Simulation summary

Task: estimate the DFT (r2SCAN) result for PrNdF₆ [#150].
Answer: shear modulus G 52 GPa and Young's modulus 136 GPa

Task: estimate the DFT (r2SCAN) result for HfZr₃Sn₄O₁₂ [#1].
Answer: shear modulus G 51 GPa and Young's modulus 119 GPa

Task: estimate the DFT (r2SCAN) result for NdRuGeF [#129].
Answer: formation enthalpy -1.90 eV atom⁻¹

Task: estimate the r²SCAN+rVV10 result for Cd₂Ga₂Te₅ [#5].
Answer: total magnetic moment per atom 0.00 μB per atom

Q: What does DFT (r2SCAN) give for PaGe [#194]?
A: The volumetric mass density is 9.88 g/cm3, the decomposition energy (negative if stable) is 169 meV/atom, the cohesive energy of the solid is 5.50 eV atom⁻¹ and the DOS at the Fermi level is 1.18 per eV per atom.

Q: What does hybrid DFT (HSE06) give for HgSc₂HfS₆ [#141]?
A: The computed Eg is 1.47 eV.

Task: estimate the DFT (r2SCAN) result for MnPd₇ [#225].
Answer: shear modulus G 58 GPa and Young's modulus 157 GPa

Task: estimate the r²SCAN+U result for LiNi₁₂IrO₁₄ [#148].
Answer: shear modulus G 99 GPa and Young's modulus 255 GPa

Q: What does DFT (r2SCAN) give for a (101̄)-oriented Ca₄NiAu₇ surface [#1] (ISPIN = 1)?
A: The γ_surf is 0.71 J m⁻².

Task: estimate the DFT (r2SCAN) result for MnFeSi [Pnma].
Answer: average volume per atom 12.2 Å3/atom

Task: estimate the DFT (r2SCAN) result for NaNi₁₈CuIn₄₁ [#1].
Answer: average volume per atom 19.2 Å3/atom

Q: What does r²SCAN+rVV10 give for KPdAs₂ [#10]?
A: The volumetric mass density is 5.00 g/cm3, the decomposition energy (negative if stable) is 49 meV/atom, the cohesive energy of the solid is 3.34 eV atom⁻¹ and the DOS at the Fermi level is 0.19 per eV per atom.

Task: estimate the DFT (r2SCAN) result for a (110)-oriented L21 Co₂ZrSn surface (remark: on (110), N next to Co and Zr, H to Co).
Answer: energy barrier for NH₃ dissociation from the molecularly adsorbed state (r²SCAN) 0.74 eV and energy of the NH₃ dissociation transition state with the r2SCAN functional -0.42 eV

Q: What does the study of doping limits (r²SCAN, against HSE06's band edges) give for Zn4PS2Br [Pmn21]?
A: The VBM-referenced Fermi energy at the hole-doping limit is 0.99 eV, the n-type pinning energy below the CBM is 1.14 eV and the lower of the two doping limits, each measured into the gap from its band edge is 0.99 eV.

Task: estimate the DFT (r2SCAN) result for a (001)-oriented W₃Pd surface [#129] (remark: on (001), O next to Pd, H to Pd and W).
Answer: r2SCAN dissociative adsorption energy of H₂O (adjacent fragments) -0.38 eV

Q: What does r²SCAN+rVV10 give for Y4ScN5 [C2/m]?
A: The bulk modulus K is 177 GPa.